Simulation summary

We ran r²SCAN+rVV10 on the (310) surface of PtRuP8F24 (Cmm2) and found that its surface energy is 0.09 J/m².

We ran r²SCAN on the (100) surface of half-Heusler ScAuSn (F-43m) and found that its surface energy is 1.34 J/m².

We ran r²SCAN on a (11-2) slab of F2InO4ScSr2 (P2_1/c) and found that its surface energy is 1.03 J/m².

When a (021) slab of AgNO3 (Pbca) is calculated with r²SCAN+rVV10, the surface energy is 0.39 J/m².

We ran r²SCAN on a (100) slab of Co5GePt4 (P4/m) and found that its surface energy is 1.84 J/m².

We ran r²SCAN+rVV10 on the (101) surface of Tl2ZnSiS4 (I-4) and found that its surface energy is 0.38 J/m².

We ran r²SCAN+rVV10 on a (0001) slab of GaPtSe3 (P-3m1) and found that its surface energy is 0.15 J/m².

When a (001) slab of Nb38O40Ta (P1) is calculated with r²SCAN, the surface energy is 1.97 J/m².

When a (100) slab of ErGe2Pd3 (C2/m) is calculated with r²SCAN, the surface energy is 1.33 J/m².

We ran r²SCAN on a (120) slab of B2NiRhTa2 (Pmn2_1) (non-spin-polarized) and found that its surface energy is 2.71 J/m².

We ran r²SCAN+rVV10 on a (112) slab of AgCuGeO4Zn (I-4) and found that its surface energy is 0.85 J/m².

We ran r²SCAN on a (112) slab of GeO4V (Cmcm) and found that its surface energy is 0.65 J/m².

We ran r²SCAN on a (11-2) slab of IrO6SbSr2 (P2_1/c) and found that its surface energy is 1.34 J/m².

We ran r²SCAN on the (100) surface of Mo (Im-3m) and found that its surface energy is 3.37 J/m². When Mo (bcc, Im-3m) is measured, the mean surface energy is 2.2 J/m².

When a (112) slab of Ge2Ir (I4_1/acd) is calculated with r²SCAN, the surface energy is 1.09 J/m².

We ran r²SCAN on a (102) slab of chalcopyrite GeN2Zn and found that its surface energy is 2.03 J/m².

We ran r²SCAN on a (0001) slab of Al3N4Ta (P3m1) and found that its surface energy is 2.07 J/m².

When a (101) slab of Se2Si (I-42d) is calculated with r²SCAN+rVV10, the surface energy is 0.72 J/m².

When a (110) slab of Ag3P6Si3Sn2 (I-43m) is calculated with r²SCAN+rVV10, the surface energy is 1.15 J/m².

We ran PBEsol on a (010) slab of AlCuPt4 (Cmmm) and found that its surface energy is 1.90 J/m².

We ran r²SCAN+rVV10 on a (4-3-11) slab of Br12FeZr6 (R-3) and found that its surface energy is 0.26 J/m².

When a (010) slab of N3ScTi2 (Immm) is calculated with r²SCAN, the surface energy is 1.44 J/m².

We ran r²SCAN+rVV10 on the (100) surface of CaLa2SnO6 (P21/c) and found that its surface energy is 1.40 J/m².

We ran r²SCAN+rVV10 on a (100) slab of Hf3O10Se2Zr3 (P2_1/c) and found that its surface energy is 0.37 J/m².

We ran r²SCAN+rVV10 on a (112) slab of La5N4O3Sr2 (I4/mmm) and found that its surface energy is 0.90 J/m².

When a (010) slab of O5SnSr3 (Imma) is calculated with r²SCAN, the surface energy is 0.75 J/m².

When the (10-14) surface of KLaTeSe (R3m) is calculated with r²SCAN+rVV10, the surface energy is 0.42 J/m².

When a (01-12) slab of Al3GaO6 (R3) is calculated with r²SCAN+rVV10, the surface energy is 2.08 J/m².

When a (001) slab of CuS3Sc2SeTl (P2/m) is calculated with r²SCAN+rVV10, the surface energy is 0.30 J/m².

We ran r²SCAN on a (100) slab of LaO4Sc2 (Cmcm) and found that its surface energy is 1.21 J/m².

We ran r²SCAN on a (001) slab of Co3Mn2Ni (Cmmm) and found that its surface energy is 2.31 J/m².

We ran r²SCAN on the (110) surface of Ni3CuZn4 (I4/mmm) (no spin) and found that its surface energy is 1.76 J/m².